{"compound": "orthorhombic sodium antimonate", "space_group": "Cmcm, No. 63", "system": "-1% axial strain in the [010] direction", "method": "optB88-vdW", "calculated smallest direct gap [eV]": 1.145, "measured": "unstrained NaSbO3 (ilmenite, R-3): band gap = 3.6 eV"}
{"compound": "MgY2O4", "space_group": "Cmce", "method": "vdW-DF3-opt2", "electron effective mass [m0]": 1.10}